First-principles data

r2SCAN molecular dynamics run on pristine Mo(100) after an uptake of 5.1 N atoms nm⁻², recoil ejection of Mo from the surface, kick along the outward normal to Mo, 9 Mo-Mo and 2 Mo-N bonds to the surface, 0.44 Å below the highest atom, 0.79 nm² cell at 0 K, one trajectory at 7.589 eV recoil finished: local magnetic moment in the atomic spheres of the Mo at 14.81 fs = 1.74 Bohr magnetons, local magnetic moment in the atomic spheres of the Mo at 28.15 fs = 3.01 Bohr magnetons, local magnetic moment in the atomic spheres of the Mo at 47.8 fs = 3.73 Bohr magnetons, local magnetic moment in the atomic spheres of the Mo at 70.25 fs = 4.13 Bohr magnetons, local magnetic moment in the atomic spheres of the Mo at 98.32 fs = 4.36 Bohr magnetons, local magnetic moment in the atomic spheres of the Mo at 137.62 fs = 4.46 Bohr magnetons